First-principles data

Neutral interstitial oxygen (O_{i}) in LuYLa2O6 (R3, rhombohedral) (30-atom cell, from the pure elements) was studied in HSE06, where its formation enthalpy equals 0.6 eV.

A neutral sulfur-on-selenium antisite (S_{Se}) (site 3 of 3) in ZrHf3S5Se3 (P3m1, trigonal) (36-atom cell, from the pure elements) was studied in rVV10, where its formation enthalpy equals -0.6 eV.

A neutral gallium vacancy (V_{Ga}) (12-fold site) in Ga5CoU (P4/mmm, tetragonal) (28-atom cell, from the pure elements) was studied in r2SCAN (remark: doubtful: it includes the strain energy of another functional's geometry), where its formation enthalpy equals 0.6 eV.

A neutral Zn vacancy (site 3 of 4) in Mg2CdZn4O7 (R3m) (42-atom cell, from the pure elements) was studied in PBEsol, where its formation enthalpy equals 5.5 eV.

Within r2SCAN+D3(BJ), neutral interstitial copper (Cu_{i}) in Cu2Te (copper(I) telluride) (C2/m, monoclinic) (24-atom cell, Cu-rich) is found to have a formation enthalpy of 0.6 eV.

A neutral zinc vacancy (V_{Zn}) (12-fold site) in Zn10Cu2Sc (P-1, triclinic) (26-atom cell, from the pure elements) was studied in r2SCAN, where its formation enthalpy equals 1.1 eV.

Neutral interstitial tin (Sn_{i}) in SnGa2ZnSr (Imm2, orthorhombic) (25-atom cell, from the pure elements) was studied in r2SCAN+rVV10, where its formation enthalpy equals 3.4 eV.

Within optB88-vdW, a neutral oxygen vacancy (V_{O}) (6-fold site) in Fe2SrBa3O9 (P-3m1, trigonal) (45-atom cell, from the pure elements) (remark: not the ground state; doubtful: it includes the strain energy of another functional's geometry) is found to have a formation enthalpy of 2.1 eV.

Within N12, a neutral scandium-on-gallium antisite (Sc_{Ga}) in GaAgSc2 (Fm-3m, cubic) (32-atom cell, from the pure elements) (remark: doubtful: it includes the strain energy of another functional's geometry) is found to have a formation enthalpy of 3.0 eV.

Neutral interstitial lanthanum (La_{i}) in La3SeO3 (R-3, rhombohedral) (28-atom cell, from the pure elements) was studied in r2SCAN, where its formation enthalpy equals 4.0 eV.

Within vdW-DF-C09, a neutral rubidium vacancy (V_{Rb}) (site 1 of 3) in Sn2Cd2Rb3Cs (Pm, monoclinic) (32-atom cell, from the pure elements) (remark: doubtful: it includes the strain energy of another functional's geometry) is found to have a formation enthalpy of 1.8 eV.

A neutral Sb vacancy in Ti4SiC2Sb (P-6m2) (32-atom cell, from the pure elements) was studied in PET-OMat-S (machine-learned potential), where its formation enthalpy equals 0.6 eV.